Formula	System	Method	Remark	Adsorption energy (negative if bound) [eV]
Ru(CO)5 adsorbed on Ru(0001) already carrying 3.8 CO adsorbates per square nanometre	periodic surface cell of 1.59 square nanometres	RPBE//rev-vdW-DF2	the same calculation in rev-vdW-DF2 missed its lab check on clean surfaces; a ligand is bound by another atom than usual; it may split as it lands	-1.28